| crystal | space group | theory | result |
|---|---|---|---|
| ScCo3Al2 | P-3m1 | DFT-r2SCAN | bulk modulus K 134 GPa |
| La2Pd3PtGa4 | P-4m2, No. 115 | DFT-r2SCAN | plasma frequency ωp 4.28 eV; root-mean-square Fermi velocity 4.55 ×10⁵ m/s; ρλ 13.1 ×10⁻¹⁶ Ω m²; smallest principal plasma frequency 2.82 eV; ωp,max 4.85 eV; ρ × λ (best axis) 10.1 ×10⁻¹⁶ Ω m² |